When the ordered ZnSe0.8S0.2(11-20) surface (No. 156) is calculated with r2SCAN+rVV10, the VBM depth below vacuum is 6.04 eV.
We ran DFT-r2SCAN on the Ag2CdGeTe4(001) surface (No. 121) and found that its VBM depth below vacuum is 5.09 eV.
When the Sn2OF5(001) surface (No. 12) is calculated with r2SCAN+rVV10, the VBM depth below vacuum is 6.90 eV.
We ran r2SCAN+rVV10 on the Sr3SiO(100) surface (No. 62) and found that its VBM depth below vacuum is 1.92 eV.
We ran r2SCAN+rVV10 on the (010) surface of RbLaNb2O7 (Imma) and found that its VBM depth below vacuum is 4.85 eV.
When the Er2O2Te(100) surface (No. 15) is calculated with DFT-r2SCAN (remark: 4f levels left out), the VBM depth below vacuum is 6.21 eV.
We ran r2SCAN+rVV10 on the K2PdBi2(010) surface (No. 63) and found that its VBM depth below vacuum is 2.82 eV.
When the (010) surface of Li2Si2O5 (Ccc2) is calculated with DFT-r2SCAN, the VBM depth below vacuum is 6.61 eV.
When the (010) surface of NbSbO5 (C2/c) is calculated with r2SCAN+rVV10, the VBM depth below vacuum is 7.29 eV.
We ran r2SCAN+rVV10 on the Be2GeSiN4(010) surface (No. 7) and found that its VBM depth below vacuum is 5.75 eV.
We ran DFT-r2SCAN on the ordered Ba0.75Ca0.25O(0001) surface (No. 167) and found that its VBM depth below vacuum is 2.73 eV.
When the InTaO3(001) surface (No. 12) is calculated with r2SCAN+rVV10, the VBM depth below vacuum is 5.19 eV.
When the ordered HgSe0.5S0.5(110) surface (No. 115) is calculated with r2SCAN+rVV10, the VBM depth below vacuum is 5.63 eV.
When the SrWN3(100) surface (No. 14) is calculated with r2SCAN+rVV10, the VBM depth below vacuum is 3.49 eV.
When the Cu2Al2Te3S(101) surface (No. 5) is calculated with r2SCAN+rVV10, the VBM depth below vacuum is 5.17 eV.
We ran r2SCAN+rVV10 on the (110) surface of chalcopyrite CdSnP2 (I-42d) and found that its VBM depth below vacuum is 5.49 eV.
We ran DFT-r2SCAN on the (100) surface plane of chromatite (CaCrO4) (NM calculation) and found that its VBM depth below vacuum is 7.71 eV.
We ran r2SCAN+rVV10 on the Ag2CrCl6(001) surface (No. 2) and found that its VBM depth below vacuum is 6.98 eV.
We ran r2SCAN+U on the BaHo2NiO5(013) surface (No. 71) (remark: 4f levels left out) and found that its VBM depth below vacuum is 4.43 eV.
We ran r2SCAN+rVV10 on the Tl2Se(0001) surface (No. 164) and found that its VBM depth below vacuum is 3.45 eV.
We ran DFT-r2SCAN on the (10-10) surface of La5Si3O13 (P63/m) and found that its VBM depth below vacuum is 4.09 eV.
We ran DFT-r2SCAN on the Cd2SiO4(210) surface (No. 62) and found that its VBM depth below vacuum is 6.59 eV.
We ran DFT-r2SCAN on the RaZr2O5(001) surface (No. 12) and found that its VBM depth below vacuum is 4.13 eV.
We ran DFT-r2SCAN on the Al6C3N2(0001) surface (No. 166) and found that its VBM depth below vacuum is 4.81 eV.